Calculated properties

Calculations on SiHOC(CH3)(CHC(CH3)(O))* → acac* + SiH* on Rh(100) (acac: acetylacetonate) with rev-vdW-DF2 (remark: this method missed its lab check; the barrier may be too low, as DFT didn't follow the whole path) yield an activation barrier from the adsorbed reactant of 0.34 eV.
Calculations on aqueous Ge–Ge bond scission in the Ge model cluster GeH2(GeH3)–GeH3 by HF (microsolvated by 2 additional H2O, c(etchant) = 1 mol/L, direct path without an adduct) with ωB97M-V/SMD//B3LYP-D4 (remark: this method missed its lab check) yield an electronic energy of the reactant complex relative to the separated reactants of -20.5 kJ/mol, an electronic energy of the transition state relative to the separated reactants (Ge-F forms, Ge-Ge breaks and 3 H transfers) of 124.7 kJ/mol and an electronic energy of the product complex relative to the separated reactants of -13.9 kJ/mol.